First-principles data

MgSiAs$_2$(001) [I$\bar{4}$2d] on an AlInP$_2$(001) [P$\bar{4}$m2] [zincblende (100)] substrate, coincidence cell 3 by r²SCAN+rVV10 with dielectric-dependent hybrid r²SCAN band edges (remark: not checked against measurements) -> conduction-band edge of MgSiAs$_2$ above that of AlInP$_2$ -0.07 eV
PtAuZn2 (Pmmm), 197Au Mössbauer spectrum by r²SCAN -> Mössbauer quadrupole splitting of gold -1.68 mm/s, zz component of the Au electric-field-gradient tensor in its principal axis system -14.2 ×10²¹ V/m², quadrupole asymmetry parameter for gold 0.84
NiPt8Cu2 (C2/m) by r²SCAN+SOC -> m$_{orb}$(Ni) for M ∥ [0.01 0 1] 0.023 μ_B, m$_{orb}$(Cu) for M ∥ [0.01 0 1] -0.002 μ_B, Ni orbital magnetic moment (spin quantization axis along b) 0.013 μ_B, Cu orbital magnetic moment (spin quantization axis along b) -0.003 μ_B
Ni$_{2}$Mn$_{3}$Y (Amm2, no. 38) by r²SCAN -> DOS(E$_F$) 0.62 per eV per atom